DFT results

Si at the (11-24)[1-100] symmetric tilt grain boundary in hcp Ru, one solute atom per 0.65 nm²; r2SCAN (remark: not checked against measurements; the host has moments that may be an artifact); free-surface segregation energy from a substitutional site in bulk Ru (negative if bound) (solute left where the cleavage finds it) -1.94 eV